compound  case  functional  remark  result
reaction Ir(cod)(Cp)* + O* → Ir(cyclo[CCH2CH2CHCHCH2CH2CH])(Cp)* + OH* on Ir(111) precovered with 7.4 O per nm²  1.61 nm² cell, cod: 1,5-cyclooctadiene  harmonic transition-state theory on r2SCAN+rVV10//rev-vdW-DF2  the same calculation in rev-vdW-DF2 missed its lab check on clean surfaces' barriers; the barrier may be too high, as the path starts above the reactants' lowest state; may be too fast, as any rise to the separated fragments isn't counted  log10 k_fwd (s⁻¹ per site, unit coverages) at 200 °C -2.8; log10 k_fwd (s⁻¹ per site, unit coverages) at 300 °C 0.2; log10 k_fwd (s⁻¹ per site, unit coverages) at 400 °C 2.3
dissociation of adsorbed (CH₃)₂NNH₂ into adsorbed CH₃N(CH₂)NH₂ and H on PF₃-precovered Rh(111) (3.0 PF₃ per nm²)  lateral cell area: 1.01 nm²  harmonic transition-state theory on optB88-vdW//rev-vdW-DF2  the same calculation in rev-vdW-DF2 missed its lab check on clean surfaces' barriers; the barrier may be too high, as the path starts above the reactants' lowest state; the layer rearranges into a higher form than its reference, and a lower one may exist; may be too fast, as any rise to the separated fragments isn't counted  log10 of the rate constant of the forward reaction in s⁻¹ at 200 °C 1.6; log10 of the rate constant of the forward reaction in s⁻¹ at 300 °C 3.7; log10 of the rate constant of the forward reaction in s⁻¹ at 400 °C 5.2
reaction Ru(CH3)Cp(CO)2* → Ru(cyclo[CCHCHCHCH])(CH3)(CO)2* + H* on Ru(0001) precovered with 7.5 CO per nm²  lateral cell area: 1.59 nm²  harmonic transition-state theory on optB88-vdW//rev-vdW-DF2  the same calculation in rev-vdW-DF2 missed its lab check on clean surfaces' barriers; may be too fast, as any rise to the separated fragments isn't counted  log10 of the rate constant of the forward reaction in s⁻¹ at 200 °C 6.0; log10 of the rate constant of the forward reaction in s⁻¹ at 300 °C 7.2; log10 of the rate constant of the forward reaction in s⁻¹ at 400 °C 8.1; log10 of the reactive sticking coefficient at 300 °C, neglecting site blocking by the layer 0.0